| formula | symmetry | system | method | remark | surface energy per unit area [J/m²] |
|---|---|---|---|---|---|
| pyrochlore Y2Ti2O7 | Fd-3m, #227 | (111) slab | r2SCAN+rVV10 | may be polar | 1.65 |
| Ce2NiGa10 | I4/mmm | (001) surface | DFT-r2SCAN | - | 1.13 |
| monoclinic Ag4In4(TeO4)(SeO4)7 | Cm, #8 | (31-1) slab | DFT-r2SCAN | - | 0.40 |
| tetragonal Nb4MoSn2Si | I4/mcm, #140 | (001) slab | DFT-r2SCAN | - | 1.87 |
| TiRhCu2 | I4/mmm | (001) surface | r2SCAN+rVV10 | - | 2.54 |
| orthorhombic K2PdAs2 | Cmcm, #63 | (100) slab | r2SCAN+rVV10 | - | 0.50 |
| monoclinic TiO(SO4) | C2/c, #15 | (010) slab | r2SCAN+rVV10 | - | 0.71 |
| hexagonal ScBC | P6_3/mmc, #194 | (10-12) slab | DFT-r2SCAN | - | 1.94 |
| tetragonal CaPd4Sn2 | P4_2/mnm, #136 | (301) slab | DFT-r2SCAN | - | 1.06 |
| WC-type MoP | - | (30-31) slab | DFT-r2SCAN | - | 2.29 |
| Y3Ge2 | P4/mbm | (211) surface | DFT-r2SCAN | - | 1.15 |
| hexagonal SmPt4Al6 | P-6m2, #187 | (11-22) slab | DFT-r2SCAN | - | 1.59 |
| monoclinic Ti2V2C3 | C2/m, #12 | (31-1) slab | DFT-r2SCAN | - | 2.13 |
| cubic W3Re | Pm-3n, #223 | (110) slab | DFT-r2SCAN | - | 3.68 |
| Ti4NiC2 | Cmcm | (011) surface, no spin | DFT-r2SCAN | - | 2.50 |
| orthorhombic Y6Ag5Tl | Cmmm, #65 | (132) slab | DFT-r2SCAN | - | 1.05 |